With DFT-r2SCAN, we obtain for A15 Mo₃Sn (Pm-3n, cubic) a density of states within about 0.4 eV of the Fermi level of 0.567 states/eV per atom, a shear modulus (Hill average) of 111.9 GPa, a Young's modulus (Hill average) of 289.0 GPa, an elastic constant C11 of 423.2 GPa, an elastic constant C12 of 135.1 GPa and an elastic constant C44 of 94.41 GPa.
Calculations on CsKHgF₆ (P3m1, trigonal) with PET-MAD-S 1.6 (machine-learned potential) yield an elastic constant C44 of 13.37 GPa, a Poisson's ratio (Hill average) of 0.321, a longitudinal speed of sound in a polycrystal of 2.976 km/s, a transverse speed of sound in a polycrystal of 1.527 km/s and an elastic Debye temperature of 196.0 K.
With DFT-HSE06, we obtain for Na₃Ag₃Sb₂ (R-3m, rhombohedral) a calculated band gap of 0.77 eV.
Calculations on BaSrZnP₂ (Cmc2₁, orthorhombic) with PBE0 yield a calculated band gap of 2.00 eV.
With PBEsol+SOC, we obtain for GdScO2 (R-3m) a largest spin moment on one atom of 6.715 μB and a largest orbital moment on one atom, in size of 0.035 μB.
Calculations on Rb₄SeTe (R-3m, rhombohedral) (-3.6% biaxial strain in the (11-20) plane) with r2SCAN+D4 yield a volume of 45.4 Å³ per atom.
With BEEF-vdW, we obtain for HgCd₅S₃Se₃ (P3m1, trigonal) a hole mass (harmonic mean over directions) of 0.163 m_e.
Calculations on In₂Se₅S (P1, triclinic) (+1% uniaxial strain along [001]) with HSE06+D3(BJ) yield a lowest optical phonon at the zone centre (negative if imaginary) of 38.39 cm⁻¹.
With DFT-HSE06, we obtain for CaInVF₆ (P312, trigonal) (-2.25% uniaxial strain along [0001]) a largest spin moment on one atom of 1.663 μB, an energy relative to the unstrained cell of 0.603 meV/atom and a uniaxial stress, positive in tension of -0.448 GPa.
With DFT-HSE06, we obtain for Ta₄V₃ (P6/mmm, hexagonal) a calculated band gap of 0.00 eV.
With HSE12, we obtain for Ba₂RuAlO₆ (Fm-3m, cubic) (+4.5% shear strain between [110] and [001]) (remark: not the ground state) a calculated band gap of 2.46 eV.
Calculations on B11 TiAu (+3.38% shear strain between [110] and [001]) with DFT-PBEsol yield a density of states within about 0.2 eV of the Fermi level of 0.521 states/eV per atom, a mean Fermi velocity of 4.134 10⁵ m/s, an energy relative to the unstrained cell of 5.774 meV/atom and a shear stress of 3.358 GPa.